Calculated properties

Within PET-MAD-S 1.6 (machine-learned potential), sodium lithium magnesium fluoride (NaLiMg2F6) (Amm2) is found to have a largest normal-mode wavenumber at the simulation cell's Brillouin-zone center of 508.7 1/cm. TiSn2SiO8 (P3m1) was studied in rigid-ion Morse (force field), where its largest normal-mode wavenumber at the simulation cell's Brillouin-zone center equals 1003 1/cm. In2AlGaP3As (Pmm2) was studied in DFT (r2SCAN), where its largest normal-mode wavenumber at the simulation cell's Brillouin-zone center equals 393.5 1/cm and its E_mix (ref. In2Al2P3As and In2Ga2P3As, both Pmm2) equals 4.205 meV per atom. Within rigid-ion Morse (force field), Sn3Si2GeO12 (P2) is found to have a largest normal-mode wavenumber at the simulation cell's Brillouin-zone center of 989.9 1/cm. A 2D slab of Bi2Sb2SeTe2S3 was studied in PET-OMAD-S (machine-learned potential), where its largest normal-mode wavenumber at the simulation cell's Brillouin-zone center equals 247.0 1/cm. Ge2HfSi3N8 (Pm) was studied in PET-MAD-S 1.6+D3(BJ) (machine-learned potential), where its largest normal-mode wavenumber at the simulation cell's Brillouin-zone center equals 1092 1/cm. Sn3PbSe4 (Pm-3m) was studied in DFT (r2SCAN), where its largest normal-mode wavenumber at the simulation cell's Brillouin-zone center equals 97.58 1/cm and its E_mix (ref. PbSe and SnSe, both Fm-3m) equals 6.205 meV per atom. Within DFT-PBEsol, CsAuICl2 (Fmmm) is found to have a largest normal-mode wavenumber at the simulation cell's Brillouin-zone center of 326.6 1/cm. lead magnesium molybdenum oxide (Pb2MgMoO6) (I4/m) was studied in r2SCAN+rVV10, where its largest normal-mode wavenumber at the simulation cell's Brillouin-zone center equals 801.0 1/cm. A 2D slab of tantalum disulfide (TaS2) was studied in DFT (r2SCAN), where its largest normal-mode wavenumber at the simulation cell's Brillouin-zone center equals 398.4 1/cm. Te2Se (C2) was studied in PET-OMat-S+D3(BJ) (machine-learned potential), where its largest normal-mode wavenumber at the simulation cell's Brillouin-zone center equals 166.1 1/cm and its ΔH_mix from the P3121 end members Te and Se equals -32.18 meV per atom. the Ag-W compound AgW3 (Fm-3m) was studied in SevenNet-0 (machine-learned potential), where its largest normal-mode wavenumber at the simulation cell's Brillouin-zone center equals 158.9 1/cm. Y3InGa3AlN8 (C222) was studied in SevenNet-l3i5+D3(BJ) (machine-learned potential), where its largest normal-mode wavenumber at the simulation cell's Brillouin-zone center equals 669.2 1/cm. AlBP2 (P-4m2) was studied in DFT-PBEsol, where its largest normal-mode wavenumber at the simulation cell's Brillouin-zone center equals 667.0 1/cm. Ga4AsP3 (P-43m) was studied in PBE+D3(BJ), where its largest normal-mode wavenumber at the simulation cell's Brillouin-zone center equals 360.4 1/cm and its E_mix (ref. GaAs and GaP, both F-43m) equals 5.722 meV per atom. Li4AgAuF10 (Amm2) was studied in PET-MAD-S 1.6 (machine-learned potential), where its largest normal-mode wavenumber at the simulation cell's Brillouin-zone center equals 618.2 1/cm. Within DFT-PBEsol, minrecordite CaZnC2O6 is found to have a largest normal-mode wavenumber at the simulation cell's Brillouin-zone center of 1413 1/cm and an E_mix (ref. CaCO3 and ZnCO3, both R-3c) of 0.966 meV per atom. Pb2LaNbS2O4 (Pmm2) was studied in MACE-MPA-0 (machine-learned potential), where its largest normal-mode wavenumber at the simulation cell's Brillouin-zone center equals 675.2 1/cm. zinc-blende GaP (F-43m) was studied in DFT-PBEsol, where its largest normal-mode wavenumber at the simulation cell's Brillouin-zone center equals 359.5 1/cm. MgHg3S2O2 (P3m1) was studied in DFT-PBEsol, where its largest normal-mode wavenumber at the simulation cell's Brillouin-zone center equals 411.7 1/cm. chalcopyrite ZnGeP2 (I-42d) was studied in DFT (r2SCAN), where its largest normal-mode wavenumber at the simulation cell's Brillouin-zone center equals 396.8 1/cm. Within DFT-PBEsol, GaAlP2 (Pmn21) is found to have a largest normal-mode wavenumber at the simulation cell's Brillouin-zone center of 441.2 1/cm. lithium gold fluoride (Li2AuF5) (Cmcm) was studied in DFT-PBE, where its largest normal-mode wavenumber at the simulation cell's Brillouin-zone center equals 646.3 1/cm. Li8In4AlGaAs2 (C2/m) was studied in MACE-MPA-0 (machine-learned potential), where its largest normal-mode wavenumber at the simulation cell's Brillouin-zone center equals 349.5 1/cm.